## SrPdSn3 [I4mm, No. 107], V_Sn⁰ center (9-fold site), 25-atom supercell, elemental reference states
HSE06 results
remark: doubtful: it includes the strain energy of another functional's geometry
defect formation enthalpy ΔH_f: 1.20 eV

## anti-CdI2-type Ti2O, Bi_Ti center, 1 of 18 replaced
LDA results
remark: doubtful: it includes the strain energy of another functional's geometry
substitution energy E_sub: 3.75 eV

## AgCu7 [I4/mmm, No. 139], (100) surface plane, 9.1 Å thick layer
PBEsol results
surface energy: 1.66 J/m^2

## WCo [R-3m, No. 166], (11-20) surface plane, 5.4 Å thick layer
optB88-vdW results
density of states within about 0.2 eV of the Fermi energy: 1.332 states/eV per atom
spin polarisation in the vicinity of the Fermi level: -17.76 %
maximum local spin moment: 0.709 μ_B

## SnCdSe2 [P4/mmm, No. 123], Ga_Cd center, 1 of 8 replaced
PET-MAD-S 1.6 (machine-learned potential) results
substitution energy E_sub: 0.43 eV

## Y6Ga2SeS11 [Cm, No. 8]
MACE-MPA-0 (machine-learned potential) results
ΔH_f: -1.73 eV per atom

## YZr5Zn6 [Immm], (001) surface, 14.1 Å film
HISS results
remark: doubtful: it includes the strain energy of another functional's geometry
surface energy: 1.91 J/m^2

## RbKCd2As2 [P-3m1]
r²SCAN results
ΔH_f: -0.53 eV per atom

## CsAsH [C2/m, No. 12], V_As⁰ center, supercell of 54 atoms
r2SCAN+D3(BJ) results
computed largest energy gap near the Fermi level: 1.074 eV
computed energy gap between occupied and unoccupied states: 0.000 eV

## In2AlAs3 [C2, No. 5]
PBEsol results
bulk modulus K: 61 GPa

## Mo3Ge4Si2 [C2/m, No. 12], Ga_Ge center (next to 3 Ge, 5 Mo and 2 Si), 1 of 12 replaced
r²SCAN results
density of states within about 0.4 eV of the Fermi energy: 0.226 states/eV per atom

## Cu2InGaSe2Te2 [C2, No. 5]
HSE06 results
computed largest energy gap near the Fermi level: 1.041 eV
computed energy gap between occupied and unoccupied states: 1.041 eV

## Mn2Fe5 [P-1, No. 2], (001) surface plane, 12.3 Å thick layer
HSE06 results
density of states within about 0.2 eV of the Fermi energy: 0.336 states/eV per atom
maximum local spin moment: 4.244 μ_B

## Ti3CrN4 [Pmmm]
PBEsol+DMFT results
max. long-lived d moment (PM state): 2.166 μ_B
largest instantaneous d-shell magnetic moment: 2.610 μ_B

## VCoSi [P63mc, No. 186], (11-20) surface plane, 3.9 Å thick layer
PBEsol results
work function: 4.78 eV

## TiAuTl [F-43m, No. 216]
HISS results
computed E_g: 0.56 eV

## MgZn2Hg2Se2Te3 [P1, No. 1]
PBEsol results
ΔH_f: -0.41 eV per atom

## AlB2-type HfB2 [P6/mmm, No. 191]
PBEsol results
density of states within about 0.2 eV of the Fermi energy: 0.104 states/eV per atom

## ScNi4Cu [F-43m, No. 216], Sc_Cu⁰ center, 24-atom supercell, elemental reference states
LDA results
remark: doubtful: it includes the strain energy of another functional's geometry
defect formation enthalpy ΔH_f: -2.01 eV

## Mg2SSe [Pmmn, No. 59], (010) surface plane, 5.3 Å thick layer
PBEsol results
electron affinity: 2.89 eV

## GaPSe4 [P-42c, No. 112], Sn_Ga center, 1 of 4 replaced
GW (G₀W₀@HSE06) results
remark: doubtful
computed largest energy gap near the Fermi level: 1.045 eV

## UO2F2, Se_F center in a sheet, 1 of 14 replaced
SevenNet-0 (machine-learned potential) results
substitution energy E_sub: 4.76 eV

## 4H-Ag [P63/mmc, No. 194], Nb_Ag center (site 1 of 2), 1 of 36 replaced
HSE06 results
density of states within about 0.4 eV of the Fermi energy: 0.309 states/eV per atom

## GeBiTe3 [P-1, No. 2], Al_Ge center, 1 of 6 replaced
LDA results
remark: doubtful: it includes the strain energy of another functional's geometry
substitution energy E_sub: -0.89 eV